Calculations on Cd substituting for In (site 1 of 2) in In2Al4N3P3 [P1] (1 in 4) with LDA (remark: doubtful: it includes the strain energy of another functional's geometry) yield a substitution energy E_sub of -0.07 eV.
With LDA, we obtain for YPdAs [P4/nmm] a near-Fermi-level density of states (DOS, window half-width ≈ 0.4 eV) of 0.159 states/eV per atom.
With TASK, we obtain for the (11-20) face of hexagonal ScSH [P-6m2] (6.9 Å thick film) a CBM depth below vacuum of 3.09 eV.
Calculations on orthorhombic TiNb2Al9 [Fmmm] with rMS-RPBEl yield a near-Fermi-level density of states (DOS, window half-width ≈ 0.4 eV) of 0.283 states/eV per atom.
With r2SCAN, we obtain for a neutral H interstitial in Pd4AuAl [C2/m] (36-atom cell) a largest displacement of a host atom of 0.088 Å.
Calculations on orthorhombic ZrTa2MoS8 [Pmm2] with r2SCAN+D3(BJ) yield a spin polarization near EF of 17.55 %, a G_VRH of 28.42 GPa, a Young's modulus (Voigt–Reuss–Hill average) of 72.19 GPa, a largest on-site spin moment of 0.336 Bohr magnetons and a Voigt-Reuss-Hill Poisson ratio ν_VRH of 0.270.
With PBEsol, we obtain for tetragonal Ca3Ag2Zn [P4/mmm] an atomic volume of 24.0 Å³ per atom.
Calculations on the (010) face of monoclinic CsMgTlTe2 [C2/m] (9.4 Å thick film) with HSE06 yield a theoretical smallest valence-to-conduction band gap at the same k-point of 2.533 eV.
With HSE06, we obtain for Ir2SbAsS2 [P21] an enthalpy of formation of -0.71 eV/atom.
Calculations on an isolated sheet of monoclinic Hf2Ti2SnS10 [C2/m] (1-layer-thick film) with rev-vdW-DF2 (remark: doubtful: it includes the strain energy of another functional's geometry) yield an enthalpy of formation of -1.30 eV/atom.
Calculations on the (110) face of orthorhombic La3Pd [Cmcm] (11.0 Å thick film) with PBEsol yield a near-Fermi-level density of states (DOS, window half-width ≈ 0.4 eV) of 1.403 states/eV per atom.
With PBEsol, we obtain for the (001) face of monoclinic CoTi2Se4 [C2/m] (10.7 Å thick film) a mean nearest-neighbor separation of 2.393 Å, a film thickness (nucleus to nucleus) of 10.02 Å and a min. internuclear distance of 2.336 Å.
With HSE06, we obtain for an isolated sheet of rhombohedral Sn2HfSiO6 [R3] (1-layer-thick film) a theoretical smallest valence-to-conduction band gap at the same k-point of 5.037 eV.
Calculations on cubic Hf2MoPt [Fm-3m] with vdW-DF3-opt1 yield a near-Fermi-level density of states (DOS, window half-width ≈ 0.4 eV) of 0.423 states/eV per atom.
With HSE06, we obtain for Sr3IrO6 [C2/m] an atomic volume of 14.8 Å³ per atom.
Calculations on a (10-10) film of SrLaIn (about 10 Å thick, with Nd for the outermost La) with PBEsol yield a workfunction of 3.12 eV.